At the GGA-PBEsol level, HfIn (010) (Pnma) (slab thickness = 4.1 Å) shows an average DOS within approximately ±0.2 eV of the Fermi level of 0.895 states/eV per atom.